We ran r2SCAN on InGaP2 (P3m1) (P3m1 order with 12% unlike pairs) (remark: doubtful: it includes the strain energy of another functional's geometry) and found that its heat of formation is -0.39 eV atom⁻¹.

When hexagonal SnReS2Te2 (#187) is calculated with PBE (remark: doubtful: it includes the strain energy of another functional's geometry), the heat of formation is 0.11 eV atom⁻¹.

We ran LDA on MoSeTe (P63mc) and found that its heat of formation is -0.44 eV atom⁻¹.

When tetragonal Ti2PtZn (#99) is calculated with revPBE, the heat of formation is -0.58 eV atom⁻¹.